Calculations on I-precovered Mo(321) (6.3 I per nm²) with adsorbed H2 (cell cross-section 1.11 nm^2) with rev-vdW-DF2 (remark: an adsorbed state may be short-lived) yield an intra-adsorbate H–H bond length of 0.75 Å.